First-principles data

r²SCAN gives Hf4CN [Imma] a weighted surface energy γ̄ (Wulff shape) of 1.96 J/m^2, a flatness of the equilibrium crystal shape of 1.071, an elongation ratio of the Wulff shape of 1.02 and a 5 nm particle formation energy of -0.762 eV per atom.
r²SCAN+rVV10 gives orthorhombic Zr$_{3}$SiO [Cmcm] a weighted surface energy γ̄ (Wulff shape) of 2.02 J/m^2, an area fraction of the dominant facet family in the Wulff shape of 36 %, a flatness of the equilibrium crystal shape of 1.08, an elongation ratio of the Wulff shape of 1.17, an ECS sphericity of 0.94 and a 5 nm particle formation energy of -1.413 eV per atom.
r²SCAN predicts that hexagonal Ru$_{3}$Mn [P6$_{3}$/mmc] has a weighted surface energy γ̄ (Wulff shape) of 2.67 J/m^2, an area fraction of the dominant facet family in the Wulff shape of 40 %, a flatness of the equilibrium crystal shape of 1.03, an elongation ratio of the Wulff shape of 1, an ECS sphericity of 0.96 and a 5 nm particle formation energy of 0.255 eV per atom.
r²SCAN gives monoclinic Sc$_{5}$Se$_{6}$ [C2/m] a weighted surface energy γ̄ (Wulff shape) of 0.502 J/m^2, an area fraction of the dominant facet family in the Wulff shape of 37 %, a flatness of the equilibrium crystal shape of 1.17, an elongation ratio of the Wulff shape of 1.03, an ECS sphericity of 0.80 and a 5 nm particle formation energy of -1.817 eV per atom.
r²SCAN predicts that AlB2-type zirconium diboride has a weighted surface energy γ̄ (Wulff shape) of 3.076 J/m^2, a flatness of the equilibrium crystal shape of 1, an elongation ratio of the Wulff shape of 1, an ECS sphericity of 0.94 and a 5 nm particle formation energy of -0.811 eV per atom.
r²SCAN predicts that orthorhombic Zn$_{2}$CdO$_{3}$ [Cmc2$_{1}$] has a weighted surface energy γ̄ (Wulff shape) of 1.14 J/m^2, an area fraction of the dominant facet family in the Wulff shape of 25 %, a flatness of the equilibrium crystal shape of 1.012 and a 5 nm particle formation energy of -1.365 eV per atom.
PBEsol predicts that cubic GaNi$_{2}$O$_{4}$ [Fd$\bar{3}$m] has a weighted surface energy γ̄ (Wulff shape) of 1.251 J/m^2, a flatness of the equilibrium crystal shape of 1, an elongation ratio of the Wulff shape of 1, an ECS sphericity of 0.95 and a 5 nm particle formation energy of -1.075 eV per atom.
r²SCAN predicts that LiRhBi2 [Cmcm] (remark: with most of the surface rearranged) has a weighted surface energy γ̄ (Wulff shape) of 0.421 J/m^2, an area fraction of the dominant facet family in the Wulff shape of 31 %, a flatness of the equilibrium crystal shape of 1.25, an elongation ratio of the Wulff shape of 1.47, an ECS sphericity of 0.88 and a 5 nm particle formation energy of -0.180 eV per atom.
r²SCAN+rVV10 gives Y2SiTe [I41/amd] a weighted surface energy γ̄ (Wulff shape) of 0.80 J/m^2, an area fraction of the dominant facet family in the Wulff shape of 47 %, a flatness of the equilibrium crystal shape of 1, an elongation ratio of the Wulff shape of 1.12, an ECS sphericity of 0.864 and a 5 nm particle formation energy of -1.073 eV per atom.
r²SCAN gives cubic InGd$_{3}$O$_{6}$ [Ia$\bar{3}$] a weighted surface energy γ̄ (Wulff shape) of 0.92 J/m^2, a flatness of the equilibrium crystal shape of 1, an elongation ratio of the Wulff shape of 1 and a 5 nm particle formation energy of -3.090 eV per atom.
r²SCAN+rVV10 predicts that Mg3ZnTe4 [I-42m] has a weighted surface energy γ̄ (Wulff shape) of 0.457 J/m^2, an area fraction of the dominant facet family in the Wulff shape of 67 %, a flatness of the equilibrium crystal shape of 1, an elongation ratio of the Wulff shape of 1, an ECS sphericity of 0.90 and a 5 nm particle formation energy of -0.772 eV per atom.
r²SCAN predicts that rhombohedral Al$_{6}$C$_{3}$N$_{2}$ [R$\bar{3}$m] has a weighted surface energy γ̄ (Wulff shape) of 1.32 J/m^2, an area fraction of the dominant facet family in the Wulff shape of 53 %, a flatness of the equilibrium crystal shape of 1.61, an elongation ratio of the Wulff shape of 1, an ECS sphericity of 0.81 and a 5 nm particle formation energy of -0.544 eV per atom.
r²SCAN+rVV10 gives rhombohedral Sc$_{5}$SbTe$_{4}$ [R$\bar{3}$m] a weighted surface energy γ̄ (Wulff shape) of 0.88 J/m^2, an area fraction of the dominant facet family in the Wulff shape of 44 %, a flatness of the equilibrium crystal shape of 1, an elongation ratio of the Wulff shape of 1.16, an ECS sphericity of 0.93 and a 5 nm particle formation energy of -1.153 eV per atom.
r²SCAN predicts that orthorhombic RhYSi [Pnma] has a weighted surface energy γ̄ (Wulff shape) of 1.43 J/m^2, an area fraction of the dominant facet family in the Wulff shape of 37 %, a flatness of the equilibrium crystal shape of 1.06, an elongation ratio of the Wulff shape of 1.21, an ECS sphericity of 0.93 and a 5 nm particle formation energy of -0.904 eV per atom.
r²SCAN+rVV10 gives sederholmite (nickel(II) selenide) (remark: with most of the surface rearranged) a weighted surface energy γ̄ (Wulff shape) of 0.926 J/m^2 and a 5 nm particle formation energy of -0.243 eV per atom.
r²SCAN+rVV10 predicts that zinc-blende indium(III) antimonide has a weighted surface energy γ̄ (Wulff shape) of 0.568 J/m^2, a flatness of the equilibrium crystal shape of 1, an elongation ratio of the Wulff shape of 1, an ECS sphericity of 0.94 and a 5 nm particle formation energy of -0.043 eV per atom.